| formula | functional | remark | Q ∥ [1-10] (incl. any defect formation) [eV] | Q ∥ [33-2] (incl. any defect formation) [eV] | minimum activation energy over directions, referenced to bulk diffusion [eV] | ΔQ + E_seg for the direction of lowest activation energy, with ΔQ = Qgb − Q_bulk [eV] |
|---|---|---|---|---|---|---|
| Cu diffusion along the Σ11 (113)[1-10] symmetric tilt grain boundary in fcc Rh | r²SCAN | this method missed its lab check | 2.42 | 3.09 | -1.02 | -1.15 |